Calculated properties

GFN1-xTB (tight binding) predicts that NbWTi2Se8 in P3m1, #156 (at 6 GPa) has an electronic DOS in a window of about ±0.4 eV centered on the Fermi energy of 0.828 states/eV per atom.
GGA-PBEsol predicts that ordered Hf0.25Ti0.75Si2 in Pmm2, #25 has an electronic DOS in a window of about ±0.4 eV centered on the Fermi energy of 0.270 states/eV per atom.
GGA-PBE gives ordered Ta0.75Nb0.25C in C2/m, #12 (C2/m order with 46% unlike pairs) an electronic DOS in a window of about ±0.4 eV centered on the Fermi energy of 0.334 states/eV per atom and a total energy minus that of the C2/m configuration in which 42% of pairs are unlike of 0.402 meV atom⁻¹.
GGA-PBEsol predicts that ZrTiSi4 in C2/m (+1.6% biaxial strain in the (100) plane) has an electronic DOS in a window of about ±0.4 eV centered on the Fermi energy of 0.286 states/eV per atom, an energy relative to the unstrained structure of 7.653 meV atom⁻¹ and a ⟨σ_∥⟩ (tension positive) of 4.995 GPa.
GGA-PBE predicts that ZrMo2N3 in P6322, #182 (-2.4% biaxial strain in the (11-20) plane) has an electronic DOS in a window of about ±0.4 eV centered on the Fermi energy of 0.398 states/eV per atom.
PBE+D3(BJ) gives NbW3S8 in P-6m2 (+2% uniaxial strain along [0001], other dimensions held) an electronic DOS in a window of about ±0.4 eV centered on the Fermi energy of 0.190 states/eV per atom, an energy relative to the unstrained structure of 1.154 meV atom⁻¹ and a tension-positive uniaxial stress of 1.161 GPa.
r²SCAN predicts that Cu15Al4 in P4/mmm, #123 (+1.5% biaxial strain in the (001) plane) has an electronic DOS in a window of about ±0.4 eV centered on the Fermi energy of 0.294 states/eV per atom, an energy relative to the unstrained structure of 2.370 meV atom⁻¹ and a ⟨σ_∥⟩ (tension positive) of 1.895 GPa.
PBE+D3(BJ) gives Ca2In in Pnma (+1% biaxial strain in the (001) plane) an electronic DOS in a window of about ±0.4 eV centered on the Fermi energy of 0.781 states/eV per atom.
revTPSS predicts that AgH2N in I-4 (at 2 GPa) has an electronic DOS in a window of about ±0.4 eV centered on the Fermi energy of 0.036 states/eV per atom.
GGA-PBEsol gives Pb3C2Ge in Cmc21, #36 an electronic DOS in a window of about ±0.4 eV centered on the Fermi energy of 0.364 states/eV per atom.
WC predicts that NbRu3O8 in Cmmm, #65 has an electronic DOS in a window of about ±0.4 eV centered on the Fermi energy of 0.542 states/eV per atom.
GGA-PBEsol gives AuAgAl4 in Cccm, #66 an electronic DOS in a window of about ±0.4 eV centered on the Fermi energy of 0.342 states/eV per atom.
rVV10 predicts that Hf2Si4C5 in R-3m, #166 has an electronic DOS in a window of about ±0.4 eV centered on the Fermi energy of 0.198 states/eV per atom.
r²SCAN predicts that MgMn in Pm-3m, #221 has an electronic DOS in a window of about ±0.4 eV centered on the Fermi energy of 0.393 states/eV per atom and a highest spin moment of any atom of 4.085 Bohr magnetons.
AM05 gives Mg14SnSb in Amm2 (+2.4% biaxial strain in the (001) plane) an electronic DOS in a window of about ±0.4 eV centered on the Fermi energy of 0.394 states/eV per atom.
GGA-PBE predicts that TaReB4 in P-6m2, #187 has an electronic DOS in a window of about ±0.4 eV centered on the Fermi energy of 0.294 states/eV per atom.
GGA-PBEsol gives Pd2LiBi in P4/mmm, #123 (P4/mmm order with 67% unlike pairs) an electronic DOS in a window of about ±0.4 eV centered on the Fermi energy of 0.517 states/eV per atom and a total-energy difference E − E(ordered Fm-3m) of 36.85 meV atom⁻¹.
PBE+D3(BJ) gives ordered Sr0.25Ca0.75Si2 in C222, #21 (remark: doubtful) an electronic DOS in a window of about ±0.4 eV centered on the Fermi energy of 0.279 states/eV per atom.
rev-vdW-DF2 gives Ni3Sb2PCl in C2 (-1% uniaxial strain along [001]) an electronic DOS in a window of about ±0.4 eV centered on the Fermi energy of 0.517 states/eV per atom.
GGA-PBEsol gives TaNbMo2Ir4Si4 in Pm, #6 (-1.6% biaxial strain in the (001) plane) an electronic DOS in a window of about ±0.4 eV centered on the Fermi energy of 0.527 states/eV per atom, a spin polarisation near the Fermi level of 1.46 %, a highest spin moment of any atom of 0.205 Bohr magnetons, an energy relative to the unstrained structure of 11.32 meV atom⁻¹ and a ⟨σ_∥⟩ (tension positive) of -7.766 GPa.
PBEsol+D3(BJ) gives Bi3Sb3Se4S2 in P3m1, #156 (at 1.5 GPa) an electronic DOS in a window of about ±0.4 eV centered on the Fermi energy of 0.154 states/eV per atom.
r²SCAN gives NbMo3N4 in C2/m, #12 (+0.5% biaxial strain in the (010) plane) an electronic DOS in a window of about ±0.4 eV centered on the Fermi energy of 0.433 states/eV per atom.
GGA-PBEsol gives Zr3Al3C5 in P63/mmc, #194 (-3% biaxial strain in the (10-10) plane) an electronic DOS in a window of about ±0.4 eV centered on the Fermi energy of 0.096 states/eV per atom, an energy relative to the unstrained structure of 32.59 meV atom⁻¹ and a ⟨σ_∥⟩ (tension positive) of -14.83 GPa.
GGA-PBEsol predicts that CSi5 in Amm2, #38 has an electronic DOS in a window of about ±0.4 eV centered on the Fermi energy of 0.110 states/eV per atom.